Computed values

Crystal & Space group & System & Functional & Remark & Result \\
\hline
LuGa3O6 & Cm & - & PBE & doubtful & m$_h$* (harmonic average over directions) 1.028 m_e \\
TiZr$_2$HfO$_8$ & I-42m, No. 121 & - & PBEsol & - & m$_h$* (harmonic average over directions) 1.572 m_e \\
SnSi$_3$O$_8$ & P3, No. 143 & (0001) in-plane biaxial strain of +3% & PBEsol & doubtful & m$_h$* (harmonic average over directions) 1.596 m_e \\
Nb$_2$S$_5$ & Pbam, No. 55 & - & rSCAN & doubtful & m$_h$* (harmonic average over directions) 0.596 m_e \\
ZrSiO$_4$ & I4$_1$/amd, No. 141 & ε_[001] = +1.5%, uniaxial & PBEsol & - & m$_h$* (harmonic average over directions) 2.132 m_e; strain-induced change in total energy 2.619 meV per atom; uniaxial stress (tension positive) 5.229 GPa \\
NbTaLi$_2$O$_6$ & P4/mmm, No. 123 & - & LDA & doubtful & m$_h$* (harmonic average over directions) 1.759 m_e \\
Sc$_2$Bi$_2$Se$_3$Te$_3$ & Cm, No. 8 & - & LDA & doubtful & m$_h$* (harmonic average over directions) 0.217 m_e \\
SnSi2CO8 & P-4m2 & - & PBEsol & doubtful & m$_h$* (harmonic average over directions) 2.110 m_e \\
ZnCdTe$_2$ & P3m1, No. 156 & (0001) in-plane biaxial strain of +1% & PBEsol & - & m$_h$* (harmonic average over directions) 0.155 m_e \\
NbGaO$_4$ & Cmmm, No. 65 & - & PBEsol & - & m$_h$* (harmonic average over directions) 1.750 m_e; Voigt–Reuss–Hill shear modulus 97.01 GPa; Young's modulus (Voigt–Reuss–Hill average) 250.6 GPa \\
GaB$_7$N$_8$ & Imm2, No. 44 & at 1.5 GPa & r2SCAN+D4 & - & m$_h$* (harmonic average over directions) 0.789 m_e \\
PbTlI$_3$ & Pm-3m, No. 221 & - & LDA (VWN) & - & m$_h$* (harmonic average over directions) 0.097 m_e \\
NbAsO$_5$ & P4/nmm, No. 129 & ε_[110] = +2%, uniaxial & PBE & doubtful & m$_h$* (harmonic average over directions) 2.096 m_e \\
CdPbSSe & R3m, No. 160 & at 4 GPa & vdW-DF-C09 & - & m$_h$* (harmonic average over directions) 0.404 m_e \\
GeSi$_3$O$_8$ & Cmmm, No. 65 & ε_[010] = -2.25%, uniaxial & PBE & - & m$_h$* (harmonic average over directions) 1.248 m_e; strain-induced change in total energy 7.106 meV per atom; uniaxial stress (tension positive) -11.82 GPa \\
MgCdSnGeO6 & R3 & +3% biaxial strain in the (0001) plane, other dimensions held & r²SCAN & - & m$_h$* (harmonic average over directions) 2.128 m_e; ⟨σ$_∥$⟩ (tension positive) 12.60 GPa \\
MoWO$_6$ & Pmm2, No. 25 & (001) in-plane biaxial strain of -1.2% & PBE & doubtful: the gap is so narrow that the bands may be inverted & m$_h$* (harmonic average over directions) 1.655 m_e \\
cubic BaZrO3 & Pm-3m & at 3 GPa & PBEsol & doubtful & m$_h$* (harmonic average over directions) 1.118 m_e \\
Al$_2$Cs$_2$SO$_3$ & R-3m, No. 166 & - & PBE & - & m$_h$* (harmonic average over directions) 1.878 m_e \\
Y6ScGaN8 & R-3m & - & r²SCAN & - & m$_h$* (harmonic average over directions) 0.506 m_e \\
Ca2ScNbO6 & P4/mmm & - & PBEsol & doubtful & m$_h$* (harmonic average over directions) 0.713 m_e \\
GeSc4Te7 & P-3m1 & +1.6% biaxial strain in the (0001) plane & vdW-DF-cx & - & m$_h$* (harmonic average over directions) 0.500 m_e; strain-induced change in total energy 4.108 meV per atom; ⟨σ$_∥$⟩ (tension positive) 1.264 GPa \\
BiTl$_3$SbCl$_9$ & P3m1, No. 156 & - & PBE & - & m$_h$* (harmonic average over directions) 0.882 m_e \\
InScN$_2$ & R-3m, No. 166 & - & PBE & - & m$_h$* (harmonic average over directions) 0.421 m_e \\